Calculated properties

Formula & Space group & Theory & net spin moment [μB per atom] \\
\hline
Hg1 Mn2 S3 & P3m1 & DFT-r2SCAN & 0.00 \\
Sc15Os5C19 & Cm & r²SCAN+rVV10 & 0.00 \\
Ca1 Cr1 F1 K1 O4 & C2/c & DFT-r2SCAN & 0.00 \\
Ba2SnSbO6 & I4/mmm & r²SCAN+rVV10 & 0.00 \\
NaMo2N3 & P63/mmc & r²SCAN+rVV10 & 0.00 \\
Ca1 Mn1 S4 Si1 & P2$_1$ & DFT-r2SCAN & 0.00 \\
Ge1 K1 Nb1 O5 & P2$_1$/c & DFT-r2SCAN & 0.00 \\
S4 Ta1 Ti1 & P2/m & r²SCAN+rVV10 & 0.00 \\